Within r²SCAN, Nb3MoRu (Cmcm, No. 63) is found to have a volume of 16.6 Å³/atom.

H10B2N2 (Pc, No. 7) was studied in r²SCAN, where its volume equals 7.5 Å³/atom.

Ti3Pd12Cd (P4/mmm, No. 123) was studied in r²SCAN, where its volume equals 15.1 Å³/atom.

Within r2SCAN+U, Tm3CrO6 (R-3, No. 148) is found to have a volume of 12.8 Å³/atom.

MgZr3Tc2 (Fd-3m, No. 227) was studied in r²SCAN, where its volume equals 19.0 Å³/atom.

Within r2SCANh, Ag8Al7MoO16 (P-3m1, No. 164) is found to have a volume of 11.3 Å³/atom.

Within r²SCAN, GdBiS3 (Pnma) is found to have a volume of 23.9 Å³/atom.

Within r²SCAN, Ni2AlSi (P21, No. 4) is found to have a volume of 11.5 Å³/atom.

Within r²SCAN, gadolinite (Y2Be2FeSi2O10) is found to have a volume of 10.4 Å³/atom.

Within r²SCAN, PuAgIn (P-6m2, No. 187) is found to have a volume of 23.2 Å³/atom.

Within r2SCAN+rVV10, MgHfCl6 (P-31c, No. 163) is found to have a volume of 25.1 Å³/atom.

AgHg2InTe4 (I-42m, No. 121) was studied in r2SCAN+rVV10, where its volume equals 34.1 Å³/atom.

Ti15Mo (P-6m2, No. 187) was studied in r²SCAN, where its volume equals 17.1 Å³/atom.

Zr2SiAs3 (P-4m2, No. 115) was studied in r²SCAN, where its volume equals 18.6 Å³/atom.

Within r²SCAN, Ag2CdIn2S5 (I-42d, No. 122) is found to have a volume of 24.8 Å³/atom.

Sc2CuSe (Cmcm, No. 63) was studied in r²SCAN, where its volume equals 19.1 Å³/atom.